{"compound": "Al1 Cs2 H6 Li1", "space_group": "Fm-3m", "method": "HSE", "heat of formation [eV per atom]": -0.24}
{"compound": "Ir1 Pt1 Ti6", "space_group": "Pm-3", "method": "r²SCAN", "D(E) averaged from about 0.2 eV below to about 0.2 eV above EF [states/eV per atom]": 1.243}